Computed values

At the BEEF-vdW on rescaled rev-vdW-DF2 geometries level, substitutional O at a lattice site 0.7 Å below the stepped Ir(211) surface (O displaced from the lattice site after relaxation) (remark: the same calculation in rev-vdW-DF2 missed its lab check on pure metals; metastable, as the impurity lies over 1 eV lower away from the site) shows an O-for-Ir substitutional energy with μ(O) = E(H2O, gas) − E(H2, gas) and μ(Ir) = E(solid Ir) per atom of 2.04 eV and a segregation energy E_seg with respect to the same type of site at a depth of 4.6 Å (negative if this site is favoured) of -2.16 eV.
According to PBEsol ΔSCF on r²SCAN+rVV10 geometries, a Zr atom (bonded to 3 N and 5 C, and to N of the surface) of intact adsorbed ZrCp(NMe2)3 on TiN(100) (clean surface) (surface coverage 0.86 nm⁻²) (remark: not checked against measurements; less sure for a transition metal in a compound) has a core-level Zr 3d5/2 binding-energy shift (relative to Zr bonded to 3 N and 5 C in gaseous ZrCp(NMe2)3, after adding the adsorbate-free surface's work function) of -1.62 eV.
At the ωB97X-D3(BJ) level, the gas-phase silylation reaction CuCl + SiH2Cl2 → Cu(SiHCl2) + HCl shows a ΔS‡(298 K, 1 bar) relative to separated reactants on the singlet surface of -124.9 J/(mol K) and a zero-point energy correction to the activation enthalpy from separated reactants (singlet pathway) of -6.4 kJ mol⁻¹.
According to DD-RSH-CAM, a zinc interstitial defect in cubic boron arsenide (F-43m, no. 216) (remark: this charge state isn't settled) has a d_NN(Zn–B) at q = +2 of 2.14 Å, a d_NN(Zn–B) at q = +1 of 2.14 Å and a d_NN(Zn–B) at q = 0 of 2.13 Å.
According to rev-vdW-DF2//r²SCAN+rVV10, the etch step *In + *OH + HF(g) → *In-F + H2O(g) (HF turning OH into H2O, with its F going to In) on a-InGaZnO4 with 6.9 OH/nm² (1.16 nm² supercell) (remark: not checked against measurements; a higher saddle may lie on the way; one patch of a glass that a learned potential made; the saddle covers only a later part of the step; the saddle covers only part of the step; the surface is metastable, as it has a lower form) has a reverse activation energy from the adsorbed products of 0.06 eV.
At the PBE0-D3(BJ)//ωB97X-D3(BJ) level, dissociative electron ionisation of an isolated GaBr3 molecule into GaBr2⁺, atomic bromine and 2 outgoing electrons (remark: not checked against measurements) shows a thermochemical threshold at 0 K of 11.30 eV.
According to transition-state theory on r²SCAN+rVV10, the reaction Hf(NMe2)4 → C8H23HfN4* + H* (by C-H scission; Hf(NMe2)4 = tetrakis(dimethylamido)hafnium) at a full inhibitor layer of 3-hexyne (bound by hexyne → C6H9* + ½ H2; 3.4 per nm²) on bare Co(0001) (1.47 nm² cell, gas at 10 Pa) (remark: not checked against measurements; a higher saddle may lie on the way; with estimated vibrations) has an Arrhenius activation energy of the surface reaction starting from the adsorbed state at 250 °C of 2.22 eV, a log10 of the attempt frequency for reaction from the adsorbed state in s⁻¹ at 250 °C of 9.9, a log10 of the surface reaction rate constant relative to the adsorbed state, k in s⁻¹, T = 250 °C of -11.4 and a log10 of the probability of reaction per gas-surface collision at 250 °C of -24.3.
At the RPBE//r²SCAN+rVV10 level, the reaction Al(NMe2)2* + F* → Al vacancy + AlF(NMe2)2(g) at a top Al atom (originally bonded to 3 F and 3 O) on fluorinated α-Al2O3(0001), with 10.2 F per nm² (in a rebuilt form of the surface, 1.37 nm² cell) (remark: not checked against measurements; the starting site has a lower form; the surface has many rebuilt forms, and lower ones may exist) shows an energy to desorb the etch product of 3.33 eV.
At the r²SCAN+rVV10 level, wurtzite AlN containing 16.7 at.% scandium relative to total cations ((0001) growth plane, -3% biaxial strain, one quasi-random Al40Sc8N48 simulation cell, free of domain walls) (remark: not checked against measurements) shows a piezoelectric constant e33 of 1.22 C/m², a piezoelectric constant e31 of -0.79 C/m², a piezoelectric constant e15 of -0.52 C/m² and an e31,f of -1.22 C/m².
At the r²SCAN with HSE06 band edges level, cobalt incorporated on the zinc sublattice in B4 zinc oxide (Δμ_i = 0 for all elements, relative to the elemental phases) (remark: not checked against measurements) shows an E_form (E_F at midgap) of 0.88 eV and a defect charge state q (E_F at midgap) of 1 e.
At the HSE06-D3(BJ)//r²SCAN+rVV10 level, the etch step (*N)2(*NH)Si(NH2) + HF(g) + HF(g) → (*N)(*NH)SiF(NH2) + *NH + HF(g) (HF breaking the Si-N back bond (to *N), with a second HF as the proton's relay) on a-Si3N4 surface at coverages of 4.3 nm⁻² for NH2 and 4.3 nm⁻² for NH (reacting Si initially has N nearest neighbors at 1.71, 1.71, 1.81 and 1.85 Å and loses its bond to the one at 1.81 Å, 1.16 nm² cell) (remark: its edge-sharing tetrahedra may be unusually reactive; one patch of a glass that a learned potential made; one site of one small amorphous model; the surface is metastable, as it has a lower form) shows a theoretical HOMO–LUMO gap of the thin slab after the step (including surface states, any gaseous product removed) of 4.34 eV, an E_HOMO of the reacted slab (E_vac = 0, any gas product removed) of -5.29 eV and a slab LUMO energy vs. vacuum after reaction, with any gas-phase product removed of -0.95 eV.
At the r²SCAN+rVV10 level, the reaction Si-N + HF → Si-F + H-N of one molecule with one Si-N bond in Si2N2O in non-crystalline form (one representative 1.75 Å bond, attacked Si coordinated by 1 O and 3 N, leaving N by 3 Si at 87° and 134° to that bond) (remark: a learned potential made the glass; other bonds change too) shows a zero-point vibrational energy correction to the reaction energy (isolated molecule and bare glass as reactants) of 0.12 eV.
According to r²SCAN+rVV10, a 6-atom Sn cluster on Ru(0001) (unreacted with the surface) (remark: this method missed its lab check) has an energy of the heaped or upright form less the flat-lying form of 1.63 eV.
According to LDA, wurtzite Al0.75Sc0.25N containing 16.7 at.% yttrium relative to total cations ((0001) growth plane, -1% biaxial strain, one quasi-random Al28Sc12Y8N48 simulation cell, free of domain walls) (remark: the same calculation in r2SCAN+rVV10 missed its lab check) has a clamped-film piezoelectric coefficient d33,f along the film normal of 13.19 pm/V.
At the HSE06 level, lithium incorporated on the germanium sublattice in ordered Ge0.25Si0.75 (P-4m2, no. 115) (chemically ordered alloy) shows a d_NN(Li–Si) at q = -2 of 2.34 Å and a Li dopant offset from the lattice site at q = -2 of 0.04 Å.
At the ωB97M-V//PBE0-D3(BJ) level, the gas-phase reaction TeH(SH) → Te + H2S (remark: not checked against measurements; the products need a change of spin) shows a single-step enthalpy barrier at 298 K of 141.1 kJ mol⁻¹, a ΔG‡ (298 K, 1 bar), one step of 142 kJ mol⁻¹, a ΔG‡ (500 K, 1 bar), one step of 143 kJ mol⁻¹ and a ΔG‡ (700 K, 1 bar), one step of 145 kJ mol⁻¹.
According to HSE06 (partly with r²SCAN force constants) + T-matrix and Boltzmann transport, interstitial Zn in 3C-SiC (F-43m) (charge +2, no free-carrier scattering, 1e20 defects/cm³) (remark: the same calculation in r2SCAN missed its lab check on dopants that give free carriers; the defect's scattering is probably a little low; may not be converged in the phonon mesh) has a drop in κ_lat at T = 300 K of 61 % and a defect contribution to the thermal resistivity at 300 K of 2.9 m K/kW.
At the HSE06 level, Al on Mo's site in a stack of monoclinic HfO2(010) between Mo(110) electrodes with 5.6 more O per nm² (in the electrode's outer plane at interface 1, at a site bonded to 9 Mo + 2 O, 9.4×10¹³ per cm²) (remark: one site in one model; only its sign was checked against measurements) shows a change in the barrier to electrons at the gate electrode (positive when the effective work function goes up) of -0.02 eV.
According to transition-state theory on PBEsol with r²SCAN+rVV10's prefactor, a single Cu adatom on bare GaAs(110) (remark: the same calculation in r2SCAN+rVV10 missed its lab check on barriers; the adatom is metastable, as it's lower once it enters or rearranges the surface) has a per-path rate constant for hopping in the lowest-barrier direction at 25 °C of 1.2e+11 s⁻¹.
At the r2SCAN level, a Ti atom (bonded to 4 N at 1.90 to 2.22 Å and 2 O at 2.02 to 2.31 Å; 2.6 Å from the defect's centre; in the electrode's outer plane) at an N vacancy (in the electrode's outer plane) in a stack of monoclinic HfO2(010) between TiN(001) electrodes with 7.5 more O per nm² (remark: one small model of the interface; includes a wider rearrangement of the stack; atoms move off their sites) shows a Bader atomic charge Q_B(Ti) in the electronic ground state of 2.08 e.
At the r²SCAN+rVV10 level, a free-standing (001) film of 6 cation layers cut from tetragonal (P42/nmc) Hf0.5Zr0.5O2 (indexed on a 3.6 × 3.6 × 5.2 Å cell, Hf and Zr in alternate planes, at -3% biaxial strain, bare) (remark: not checked against measurements) shows an in-plane stress along the 4.91 Å cell edge in the bulk crystal at the same strain (tensile positive) of -20.02 GPa, a transverse in-plane stress in an equally strained bulk crystal (⊥ to the cell's 4.91 Å side, tension taken as positive) of -19.99 GPa, an abs(σ_xy) of the bulk at equal strain (x ∥ 4.91 Å cell edge, xy = film plane) of 0.05 GPa, a longitudinal surface stress along the 4.91 Å edge of the surface cell (negative if compressive) of 3.92 N/m, a surface stress component perpendicular to the 4.91 Å axis (positive in tension) of 3.98 N/m and an absolute off-diagonal component of the surface stress tensor, with one axis along the 4.91 Å cell edge of 5.80 N/m.
According to r²SCAN+rVV10, a free-standing (100) slab of monoclinic (P21/c) HfO2 with 6 cation layers (NH3 uptake: 2 per 27 Å² per face) (remark: not checked against measurements; the lowest empty level may be a vacuum state; sensitive to the arrangement of H; the k-mesh can miss a band edge) has an EA (average of both surfaces) of 0.45 eV and a theoretical energy gap (counting any surface states) of 4.0 eV.
At the r2SCAN level, polar orthorhombic (Pca21) HfO2 with Y on 12.5% of the cation sites and compensating vacancies on 3.12% of the O sites ((111)-oriented film, ε = 0% (biaxial), one Hf28Y4O62 special quasirandom structure, monodomain, x1 along the long cell axis, x3 along P referenced to fluorite) (remark: not checked against measurements) shows an elastic stiffness coefficient c11 (Voigt notation) of 339 GPa, an elastic stiffness coefficient c22 (Voigt notation) of 384 GPa, an elastic stiffness coefficient c33 (Voigt notation) of 389 GPa, an elastic stiffness coefficient c23 (Voigt notation) of 130 GPa, an elastic stiffness coefficient c13 (Voigt notation) of 109 GPa and an elastic stiffness coefficient c12 (Voigt notation) of 139 GPa.
At the HISS level, interstitial molecular N2 in amorphous indium zinc oxide (In:Zn = 1:3) (site-averaged next to voids, Fermi level at E_c, reference state: gaseous N2) (remark: a learned potential made the glass; not checked against measurements; without dispersion) shows a defect formation energy, q = 0 of 1.80 eV.